DFT results

| Crystal | Symmetry | System | Functional | Remark | Result |
|---|---|---|---|---|---|
| H interstitial in amorphous Ga-Zn-O (Ga:Zn = 1:1) | - | mean over sites | HSE06 + transition-state theory with r²SCAN prefactors | a learned potential made the glass; not checked against measurements | log10(k/s⁻¹) for the lowest-barrier proton transfer between O atoms at 100 °C, q = +1 3.9; log10(k/s⁻¹) for the lowest-barrier proton transfer between O atoms at 250 °C, q = +1 6.4; log10(k/s⁻¹) for the lowest-barrier proton transfer between O atoms at 400 °C, q = +1 7.9 |
| Ru | P6_3/mmc, #194 | in shear on (11-22) along [11-2-3], other stresses relaxed | DFT-r2SCAN | this method missed its lab check | theoretical shear strength at the first true-stress peak 23.8 GPa; ratio of ideal shear strength to shear modulus 0.108 |